zinc-blende GaP (F-43m), vacancy of P next to interstitial H, charge +2, atom: P with 4 Ga at 2.30 to 2.41 Å, 3.9 Å from the defect; PBEsol ΔSCF on r²SCAN geometries (remark: such values missed their lab check, which had only other elements; one k-point can split like atoms by about 0.3 eV); P 2p BE shift vs. pristine crystal 0.69 eV